According to r²SCAN with HSE06 band edges, Ni on Ga's site in luzonite Ga3AlAs4 in P-43m (an ordered alloy) (remark: a charge may not be stable; this method missed its lab check) has a lowest stable charge state of -2 e.
According to hybrid DFT (HSE06), Re_Si in zircon-type ZrSiO₄ (remark: a further charge may be stable; the carriers may be the host's own; a charge may not be stable) has a lowest stable charge state of -5 e.